DFT results

Within r2SCAN, cubic cesium tin tribromide is found to have a calculated band gap of 0.62 eV. NbTi5C2N2 (space group C2) was studied in MACE-MPA-0 (machine-learned potential) (remark: without LO-TO splitting), where its highest phonon wavenumber at q = 0 (without LO–TO splitting) equals 611 1/cm. lonsdaleite (carbon) was studied in PBE, where its K0 equals 430 GPa. Measurements on C (diamond, Fd-3m) find a bulk modulus of 420 GPa (single crystal). Ag2Ni5Ge4O14 (space group P-1) was studied in PBE+U, where its magnetic moment per atom equals 0.08 μB per atom.